DFT results

At the r²SCAN level, the Ir-Ga-Sn compound IrGaSn2 (Cmce) shows a formation enthalpy of -0.21 eV per atom.

At the r²SCAN level, lutetium copper sulfide (LuCuS2) (P6_3mc) shows a magnetization M of 0.00 μ_B/atom.

According to r²SCAN, hafnium zirconium oxide (HfZr3O8) (I-42m) has a bulk modulus B0 of 190 GPa.

According to r2SCAN+rVV10, copper arsenide (Cu3As) (P6_3/mmc) has a density of 8.71 g cm⁻³, an energy above the lowest-energy combination of other phases of 45 meV/atom, a cohesive energy of the solid of 3.82 eV per atom and a D(EF) of 0.24 per eV per atom. In the lab, Cu3As (cubic, I-43d) shows a density of 8 g/cm³.

At the r²SCAN level, platinum copper boride (Pt2CuB2) (P-3m1) shows a bulk modulus B0 of 144 GPa.

At the r2SCAN+rVV10 level, lead terbium iodide (PbTb2I2) (P-3m1) shows a modulus of rigidity (G) of 14 GPa and an E-modulus of 36 GPa.

At the r2SCAN+rVV10 level, manganese platinum selenide (MnPt3Se7) (P-3) shows a V/N of 21.4 Å^3/atom.

According to r2SCANh, Ca23YW7AtO48 (P-1) has a formation enthalpy of -2.96 eV per atom.